formula; system; functional; remark; shortest bond from adsorbate C to surface Ti [Å]
CF2 on TiN(111) terminated by a complete O layer in the following N positions, with H on one third of the O; coverage 1.08 × 10¹⁴ cm⁻², molecular state; vdW-DF2; "an idealized termination; at best metastable, as a reacted form is lower in r2SCAN+rVV10"; 2.18